Bi₂Te₂O₅(TeO₃)₂ (P2₁/c) was studied in DFT-r2SCAN, where its bulk modulus B0 equals 41 GPa.
ScHfB4 (Pmmm) was studied in DFT-r2SCAN, where its bulk modulus B0 equals 227 GPa.
Within DFT-r2SCAN, KAuCd₂ (Cmcm) is found to have a bulk modulus B0 of 29 GPa.
Within DFT-r2SCAN, Bi₃RuTa₁₂O₃₆ (P1) is found to have a bulk modulus B0 of 101 GPa.
Ni₅GeP (P4/mmm) was studied in DFT-r2SCAN, where its bulk modulus B0 equals 211 GPa.
HfTi₃N (C2/m) was studied in DFT-r2SCAN, where its bulk modulus B0 equals 143 GPa.
Within DFT-r2SCAN, CeMgNi4 (F-43m) is found to have a bulk modulus B0 of 138 GPa.
AgAlTeSe (I2₁2₁2₁) was studied in r²SCAN+rVV10, where its bulk modulus B0 equals 53 GPa.
CuGe₂As₃ (Cc) was studied in DFT-PBEsol, where its bulk modulus B0 equals 72 GPa.
Within r²SCAN+rVV10, ZrTaC2 (R-3m) is found to have a bulk modulus B0 of 288 GPa.
Within r²SCAN+rVV10, elemental sulfur (P3₂21) is found to have a bulk modulus B0 of 19 GPa. When S (orthorhombic, Fddd) is measured, the bulk modulus is 7.7 GPa.
Within DFT-r2SCAN, ZrTa₃C₄ (C2/m) is found to have a bulk modulus B0 of 310 GPa.
SrHgSiSe₄ (Ama2) was studied in DFT-r2SCAN, where its bulk modulus B0 equals 34 GPa.
Tm₇Ta₈MoC₁₆ (P1̄) was studied in DFT-r2SCAN, where its bulk modulus B0 equals 242 GPa.
Ni₂ZrGe (P6₃/mmc) was studied in DFT-r2SCAN, where its bulk modulus B0 equals 176 GPa.
Hf2GaGe (P21/m) was studied in DFT-r2SCAN, where its bulk modulus B0 equals 138 GPa.
Mn₃In₂Cl₈ (R3̄m) was studied in r²SCAN+U+rVV10, where its bulk modulus B0 equals 19 GPa.
Mg₃MnNi₂ (Fd3̄m) was studied in DFT-r2SCAN, where its bulk modulus B0 equals 76 GPa.
Within r²SCAN+rVV10, Bi₈Se₃ (R3̄m) is found to have a bulk modulus B0 of 37 GPa.
Within DFT-r2SCAN, Ag₃GeO₄ (P4̄3n) is found to have a bulk modulus B0 of 103 GPa.
Within DFT-r2SCAN, Y₆CoBi₂ (P6̄2m) (NM calculation) is found to have a bulk modulus B0 of 60 GPa.
Mg₂Ta₂O₇ (P2₁/c) was studied in DFT-r2SCAN, where its bulk modulus B0 equals 86 GPa.
spinel cadmium iron oxide (Fd3̄m) was studied in r²SCAN+U+rVV10, where its bulk modulus B0 equals 175 GPa.
Within r²SCAN+rVV10, Cu2MoBr6 (R-3) is found to have a bulk modulus B0 of 23 GPa.
CoBe₃ (P4/mmm) was studied in DFT-r2SCAN, where its bulk modulus B0 equals 157 GPa.
TlIn₅S₆ (P2₁/m) was studied in DFT-r2SCAN, where its bulk modulus B0 equals 37 GPa.
Within DFT-r2SCAN, Zn₇TiTa₈O₂₈ (P1) is found to have a bulk modulus B0 of 120 GPa.
NaAlSi₂O₆ jadeite was studied in r²SCAN+rVV10, where its bulk modulus B0 equals 142 GPa. As measured, it has a bulk modulus of 125 GPa (jadeite, powder, K0' = 5, high-pressure X-ray diffraction).
MnGaGe (Immm) was studied in DFT-r2SCAN, where its bulk modulus B0 equals 70 GPa.
Within DFT-PBEsol, MgZr₂O₅ (Cmcm) is found to have a bulk modulus B0 of 150 GPa.
Within DFT-r2SCAN, LaFeRhSi2 (I-4m2) is found to have a bulk modulus B0 of 110 GPa.
Within r²SCAN+U, Ca₃ZnNi₄(SO₄)₈ (C2/m) is found to have a bulk modulus B0 of 73 GPa.